Computed values

Within PBEsol, Ti6AlIn2N3 in C2/m is found to have a K0 of 153 GPa.
Within vdW-DF-C09, CdZn2STe2 in I-4m2 (-1.5% uniaxial strain along [001]) is found to have a strain-induced change in total energy of 0.534 meV per atom and a σ (uniaxial, tension positive) of -0.405 GPa.
Mo2Pd5Ir in Amm2, No. 38 was studied in PBEsol, where its K0 equals 257 GPa.
ordered In0.25Ga0.75P0.5Sb0.5 in P-4m2, No. 115 (-3% biaxial strain in the (001) plane) was studied in PBEsol (remark: doubtful: the gap is so narrow that the bands may be crossed or inverted), where its calculated lowest direct bandgap equals 0.047 eV.
Within PET-OMat-S (machine-learned potential), Au2Al in Cmc2_1, No. 36 is found to have a cell volume per atom of 17.5 Å^3/atom.
YCuRh2C in P4/mmm, No. 123 was studied in r2SCAN, where its cell volume per atom equals 14.2 Å^3/atom.
Ga2SiTe in I-42d, No. 122 (+2% uniaxial strain along [001], other dimensions held) was studied in PBEsol (remark: doubtful), where its εs equals 17.4.
Ba4BiAsO8 in Cmmm, No. 65 (+1.5% uniaxial strain along [100]) was studied in r2SCAN+D3(BJ)+SOC, where its cell volume per atom equals 16.7 Å^3/atom.